Calculated properties

| compound | symmetry | case | functional | remark | lowest principal value of the migration dipole tensor, P_saddle − ⟨P_ground⟩ with the ground state averaged over its orientations (positive when it dilates the lattice) [eV] | second-largest eigenvalue of the migration dipole tensor P_sad − ⟨Pgs⟩, ground state averaged over its orientations, positive sign for dilation [eV] | max. principal value of the migration dipole tensor, transition state minus orientational average of the ground state (> 0 for expansion) [eV] |
|---|---|---|---|---|---|---|---|
| orthorhombic Si₂N₂O | Cmc2₁ | interstitial chlorine (Clᵢ) diffusion, path: the lowest for long-range travel along one line, charge +1 | PBEsol | not checked against measurements | -5.6 | -0.6 | 3.2 |
| ZrSiO4 | I41/amd | Al migration by the interstitial mechanism, path: the lowest for long-range travel along one line, charge +3 | HSE06 | not checked against measurements | 0.9 | 4.1 | 4.5 |
| bixbyite Sc₂O₃ | - | scandium-vacancy-assisted migration of scandium-site tin, path: the lowest for long-range travel, charge -2 | r²SCAN | a rival form or path lies close; not checked against measurements | -8.6 | 1.1 | 14.9 |
| zinc-blende GaAs | F-43m | Zn migration by the vacancy mechanism, path: the lowest for long-range travel, on Ga's site, paired with a vacancy of Ga, charge -4 | r²SCAN | the pair may not be bound; a rival form or path lies close; this method missed its lab check | -4.2 | -0.1 | 4.8 |
| anatase TiO₂ | I4₁/amd | interstitial beryllium (Beᵢ) diffusion, path: the lowest for long-range travel, charge +2 | HSE06 | not checked against measurements | -2.8 | 3.1 | 7.3 |
| cubic AlAs | - | interstitial calcium (Caᵢ) diffusion, path: the lowest for long-range travel, charge +2 | HSE06 | not checked against measurements | -5.9 | 7.9 | 7.9 |
| tetragonal HfSiO₄ | I4₁/amd | interstitial potassium (Kᵢ) diffusion, path: the lowest for long-range travel along one line, charge +1 | PBEsol | not checked against measurements | -2.3 | 0.7 | 4.2 |
| cubic BAs | F4̄3m | interstitial sulfur (Sᵢ) diffusion, path: the lowest for long-range travel, charge 0 | PBEsol | an unconfirmed saddle; not checked against measurements | -12.8 | 4.2 | 15.6 |